r2SCAN meta-GGA predicts that RbSb₂O₃I [R3m] has a volume per atom of 26.8 Å3/atom.

the learned potential PET-MAD, at its own relaxed structure and not DFT's gives Th₅Ge₃Te₄ [P-3m1] a MLIP-relaxed volume of 34.64 Å3/atom, a MLIP formation energy (MLIP-relaxed structures) of -1.156 eV per atom and a machine-learned force field energy above the hull of competing phases at MLFF-optimised geometries of 118 meV/atom.